{"compound": "YZrO2N", "space_group": "P-3m1", "method": "DFT-r2SCAN", "density [g/cm³]": 5.88, "energy above competing phases [meV/atom]": 115, "cohesive energy [eV/atom]": 7.10}